1. RhNdSi3 in I4mm: DFT (r2SCAN) absorptive part of the interband relative permittivity at 3 eV 18, absorptive part of the interband relative permittivity at 5 eV 9.3
2. Au2ScLa3 in Ibam: DFT (r2SCAN) absorptive part of the interband relative permittivity at 3 eV 8.4, absorptive part of the interband relative permittivity at 5 eV 5.4